First-principles data

crystal  space group  case  functional  remark  result
rearranged bare (010) surface of β-Ga2O3 after chlorine replaces 2.9 oxygen atoms per square nanometer in a ratio of 2 Cl to one O  -  reaction O(surface) + Cl2(g) → 2 Cl(surface) + 1/2 O2(g), simulation cell with a 1.37 nm² cross-section parallel to the surface  rev-vdW-DF2//r2SCAN+rVV10  not checked against measurements; a rebuilt layer, which a real surface needn't reach  mean reaction energy (from zero up to this coverage) -1.40 eV
amorphous SiO2 with 4.1 OH per nm²  -  reaction O-H* + HfCp2Cl2 → O-Hf(C5H5)2Cl* + HCl (HfCp2Cl2 = dichlorobis(cyclopentadienyl)hafnium) at a full inhibitor layer of bis(dimethylamino)dimethylsilane (bound by SiMe2(NMe2)2 + H* → SiC4H12N* + C2H7N; 2.1 per nm²), less one molecule per cell,, 1.45 nm² cell, gas at 10 Pa  transition-state theory on ωB97M-V//r2SCAN+rVV10  not checked against measurements; one patch of a glass that a learned potential made; the reference layer relaxed to a lower form; the slab has a lower form; with estimated vibrations  Arrhenius activation energy of the reaction from the adsorbed state (250 °C) 1.11 eV; log10 of the rate constant of the reaction from the adsorbed state in s⁻¹ (250 °C) 1.0; log10 of the reverse rate constant in s⁻¹ (250 °C) 7.3; log10 of the reaction probability per collision (250 °C) -8.3
inward diffusion of B at the Ru(0001) surface  -  1.7 B atoms/nm², from its most stable site up to 2.15 Å deep to that 2.15 to 4.3 Å deep  rev-vdW-DF2 + harmonic transition-state theory  not checked against measurements  log10 of the rate constant in s⁻¹ (200 °C) -15.0; log10 of the rate constant in s⁻¹ (300 °C) -10.2; log10 of the rate constant in s⁻¹ (400 °C) -6.8
monoclinic zirconium(IV) oxide  P2_1/c, no. 14  H in an interstitial position, N↑ − N↓ equivalent to 1 μB at q = 0 and 0 μB at q = -1, higher-lying local minimum at q = -1  DD-r2SCAN  one charge is never the lowest (negative U); a lower electronic state was found; such values missed their lab check  vertical photoionization energy (electron release from charge -1) 1.02 eV
six-coordinated surface site of GaF3(01-12)  -  reaction Ga(CH3)* + 2 F* → Ga vacancy + GaF2(CH3)(g) at a top Ga atom (originally bonded to 6 F), simulation cell with a 2.01 nm² cross-section parallel to the surface  rev-vdW-DF2//r2SCAN+rVV10  not checked against measurements; a state may be metastable  desorption energy of the etch product 3.42 eV
clean (110) facet of W  -  reaction [C3H7O]* + HfCl4 → Cl* + [C3H7O]HfCl3 at a full inhibitor layer of isopropanol (bound by iPrOH → C3H7O* + ½ H2; 4.0 per nm²), cell footprint 1.48 nm²  r2SCAN+rVV10  not checked against measurements; the separated products may be too high  reaction energy (from the separated reactants to the separated products) -0.31 eV
intermetallic LiRuIn2  Fm-3m, no. 225  -  r2SCAN with spin–orbit coupling + Boltzmann transport  the same calculation in r2SCAN missed its lab check  phonon-limited resistivity at 295 K 11.8 μΩ cm; phonon-limited resistivity at 373 K 15.1 μΩ cm; phonon-limited resistivity at 673 K 27.7 μΩ cm
a-In–Ga–Zn–O with cation ratio In:Ga:Zn = 2:1:2  -  O atom (neighbours Ga at 1.90 Å (which has 3 O), In at 2.19 Å (6 O), In at 2.20 Å (6 O), Zn at 2.42 Å (6 O); 3.03 Å from the defect) at an O vacancy (charge +1; the missing O was bonded to 3 In and 1 Ga; nearest metals Ga at 1.8 Å, In at 2.4 Å, In at 2.4 Å, In at 2.5 Å and Ga at 3.6 Å)  DFT (r2SCAN)  a learned potential made the glass; this form is never the stable one in HSE06  net s spin on the atom (in its PAW sphere) 0.004 electrons; net p spin on the atom (in its PAW sphere) 0.048 electrons